Computed values

Q: What does r2SCAN+rVV10 give for Ba2BiInS5 (barium bismuth indium sulfide) [Cmc21, no. 36]?
A: The occupied In 5s band center relative to the valence band maximum is -6.25 eV, the In 5p electron count per atom (filled states) is 1.6, the S 3p electron count per atom (filled states) is 5.0 and the occupied S 3p band center relative to the valence band maximum is -1.81 eV.

Task: estimate the r2SCAN+rVV10 result for CeAgCl5 (cerium silver chloride) [C2/c, no. 15].
Answer: occupied Cl 3p band center relative to the valence band maximum -2.18 eV

Task: estimate the r2SCAN+rVV10 result for C8H22Br2Si3 [C2/c, no. 15].
Answer: occupied Br 4p band center relative to the valence band maximum -1.94 eV

Task: estimate the r2SCAN+rVV10 result for BiRhCl6 (bismuth rhodium chloride) [C2, no. 5].
Answer: occupied Cl 3p band center relative to the valence band maximum -2.89 eV

Q: What does r2SCAN+rVV10 give for AuNpI5 (gold neptunium iodide) [C2/c, no. 15]?
A: The occupied I 5p band center relative to the valence band maximum is -1.86 eV.

Q: What does r2SCAN+rVV10 give for chalcopyrite AgInTe2?
A: The occupied Te 5s band center relative to the valence band maximum is -11.25 eV, the Te 5p electron count per atom (filled states) is 4.5 and the occupied Te 5p band center relative to the valence band maximum is -2.65 eV.

Q: What does r2SCAN+rVV10 give for KGeBr3 [Pna21]?
A: The occupied Br 4p band center relative to the valence band maximum is -2.74 eV.

Q: What does r2SCAN+rVV10 give for Rb2CdP2Se6 [P21/c, no. 14]?
A: The occupied Se 4p band center relative to the valence band maximum is -1.99 eV.

Q: What does r2SCAN+rVV10 give for CsTlPbS2 (cesium thallium lead sulfide) [C2/m, no. 12]?
A: The occupied Pb 6s band center relative to the valence band maximum is -7.31 eV, the Pb 6p electron count per atom (filled states) is 1.7, the S 3p electron count per atom (filled states) is 4.8 and the occupied S 3p band center relative to the valence band maximum is -2.02 eV.

Task: estimate the r2SCAN+rVV10 result for TlAg2AuBr6 (thallium silver gold bromide) [P1, no. 1].
Answer: occupied Au 5d band center relative to the valence band maximum -4.43 eV, Br 4p electron count per atom (filled states) 5.4 and occupied Br 4p band center relative to the valence band maximum -2.49 eV

Task: estimate the r2SCAN+U+rVV10 result for Tl5MnCl8 (thallium manganese chloride) [Cmmm, no. 65].
Answer: occupied Cl 3p band center relative to the valence band maximum -2.44 eV

Q: What does r2SCAN+rVV10 give for CsLiTlI3 [Cmcm]?
A: The occupied I 5p band center relative to the valence band maximum is -1.62 eV.

Q: What does r2SCAN+rVV10 give for CsBiSnCl6 [P312]?
A: The occupied Sn 5s band center relative to the valence band maximum is -4.21 eV, the Sn 5p electron count per atom (filled states) is 1.3, the Cl 3p electron count per atom (filled states) is 5.5 and the occupied Cl 3p band center relative to the valence band maximum is -2.36 eV.

Task: estimate the r2SCAN+rVV10 result for Y2Ag2TeSe3 [Cm].
Answer: occupied Te 5p band center relative to the valence band maximum -2.52 eV, Se 4p electron count per atom (filled states) 4.8 and occupied Se 4p band center relative to the valence band maximum -3.01 eV

Task: estimate the r2SCAN+rVV10 result for Tl2AtBr [R-3m].
Answer: occupied Br 4p band center relative to the valence band maximum -2.29 eV

Task: estimate the r2SCAN+rVV10 result for CaMgSnAs2 (calcium magnesium tin arsenide) [Cmc21, no. 36].
Answer: occupied As 4p band center relative to the valence band maximum -2.23 eV